wurtzite-type AlN with dysprosium substituted on 4.17% of the cation sites, stress-free, one quasi-random Al46Dy2N48 cell, uniform polarization reversal through the layered hexagonal structure / HSE06 on r2SCAN+rVV10 geometries (remark: not checked against measurements) / polarization switching barrier 225.9 meV per formula unit
GaN (wurtzite), (0001) film at +1% biaxial strain, uniform polarization reversal through the layered hexagonal structure / DFT (r2SCAN) (remark: not checked against measurements) / polarization switching barrier 530.5 meV per formula unit
wurtzite AlN alloyed with Mg and Mo at 25% and 8.33% of the cation sites, respectively, stress-free, one quasi-random Al32Mg12Mo4N48 cell, uniform polarization reversal through the layered hexagonal structure / HSE06 on r2SCAN+rVV10 geometries (remark: not checked against measurements; an electronic state is unsure; a structure wasn't relaxed in its final electronic state; sensitive to the k-mesh or electronic state) / polarization switching barrier 107.1 meV per formula unit
wurtzite-type Al0.75Sc0.25N with gallium substituted on 25% of the cation sites, stress-free, one quasi-random Al24Sc12Ga12N48 cell, lowest unconstrained path found for polarization reversal in 48 formula units / DFT (LDA) (remark: not checked against measurements) / polarization switching barrier 81.7 meV per formula unit
wurtzite-type AlN with lutetium substituted on 8.33% of the cation sites, (0001) film at -2% biaxial strain, one quasi-random Al44Lu4N48 cell, uniform polarization reversal through the layered hexagonal structure / HSE06 on r2SCAN+rVV10 geometries (remark: not checked against measurements) / polarization switching barrier 566.1 meV per formula unit
wurtzite-type Al0.67Sc0.33N with yttrium substituted on 8.33% of the cation sites, (0001) film at -3% biaxial strain, one quasi-random Al28Sc16Y4N48 cell, uniform polarization reversal through the layered hexagonal structure / DFT (LDA) (remark: not checked against measurements) / polarization switching barrier 313.6 meV per formula unit / relative energy of the reversed state (initial state = 0, dopants not redistributed) 7.0 meV per formula unit
polar o-phase of HfO2 (Pca2₁), (011) film at 0% biaxial strain, uniform polarization reversal with oxygen crossing the cation planes, through Pbcm / HSE06 on r2SCAN+rVV10 geometries (remark: not checked against measurements) / polarization switching barrier 201.8 meV per formula unit
polar orthorhombic (Pca21) HfO2 with Ce on 18.8% of the cation sites, stress-free, one quasi-random Hf26Ce6O64 cell, lowest unconstrained path found for polarization reversal in 32 formula units / HSE06 on r2SCAN+rVV10 geometries (remark: not checked against measurements; the saddle is unconfirmed) / polarization switching barrier 30.6 meV per formula unit
wurtzite-type Al0.75Sc0.25N with lutetium substituted on 8.33% of the cation sites, stress-free, one quasi-random Al32Sc12Lu4N48 cell, uniform polarization reversal through the layered hexagonal structure / HSE06 on r2SCAN+rVV10 geometries (remark: not checked against measurements) / polarization switching barrier 110.0 meV per formula unit
HfO2:(Y,Nb) in the polar Pca2₁ phase, on 3.12% and 3.12% of cation sites respectively, stress-free, one quasi-random Hf30YNbO64 cell, uniform polarization reversal through the tetragonal structure / r2SCAN+rVV10 (remark: not checked against measurements) / polarization switching barrier 75.0 meV per formula unit / relative energy of the reversed state (initial state = 0, dopants not redistributed) -1.7 meV per formula unit / half of the polarisation reversal 2P_s along the c-axis 53.8 μC/cm²
polar Pca2₁ phase of HfO2 with 6.25 cat.% In and compensating vacancies on 1.56% of O sites, stress-free, one quasi-random Hf30In2O63 cell, lowest unconstrained path found for polarization reversal in 32 formula units / r2SCAN+rVV10 (remark: not checked against measurements) / polarization switching barrier 58.3 meV per formula unit
Hf0.5Zr0.5O2:Te (Pca2₁, Te on 12.5% of cation sites), stress-free, one quasi-random Hf14Zr14Te4O64 cell, uniform polarization reversal with oxygen crossing the cation planes, through Pbcm / DFT (PBEsol) (remark: not checked against measurements) / polarization switching barrier 163.4 meV per formula unit / relative energy of the reversed state (initial state = 0, dopants not redistributed) 0.1 meV per formula unit / half of the polarisation reversal 2P_s along the c-axis 74.2 μC/cm²